Formula & Case & Method & Remark & Result \\
\hline
inward hopping of O atoms at the IrAl(110) surface with Al/Ir termination & the most weakly bound atom of an adsorbed layer of 5.9 O atoms/nm² (3 per cell), with the others left on the surface, from its most stable site on the surface to that up to 2.15 Å deep & RPBE on rescaled rev-vdW-DF2 geometries & not checked against measurements; the saddle leads to a state with another adatom moved & overall activation energy (no ZPE) 2.78 eV \\
F out-diffusion at the N-terminated ε-TaN(10-11) surface & the most weakly bound atom of an adsorbed layer of 4.8 F atoms/nm² (4 per cell), with the others left on the surface, from its most stable site 2.15 to 4.3 Å deep to that up to 2.15 Å deep & BEEF-vdW on rescaled rev-vdW-DF2 geometries & not checked against measurements; the saddle leads to a state with a displaced host atom & overall activation energy (no ZPE) 1.11 eV \\
fluorinated monoclinic HfO2(-111), with 18.3 F per nm² & ligand transfer F* + Al(C2H5)3 → C2H5* + AlF(C2H5)2, which hands C2H5 to a top Hf atom (originally bonded to 5 F and 3 O), 1.31 nm² cell & HSE06-D3(BJ)//r2SCAN+rVV10 & r2SCAN+rVV10 missed its lab check on barriers; a higher saddle may lie on the way; a more strongly bound state lies off this path; the starting site has a lower form; the surface is metastable, as it has a lower form & overall activation energy with desorption included, taken as the largest climb from any state to a later one 1.87 eV \\
clean InP(110) slab & etch step *PH2 + *PH → *P + PH3(g) (PH3 forming from PH2 and a neighbouring PH; once the site has reacted with 3 HF), 1.47 nm² cell & RPBE//r2SCAN+rVV10 & not checked against measurements; a better way to the gas may need less; a higher saddle may lie on the way; the initial surface may have a lower form; the reference surface relaxed to a lower form; the saddle covers only a later part of the step & overall activation energy with desorption included, taken as the largest climb from any state to a later one 0.86 eV \\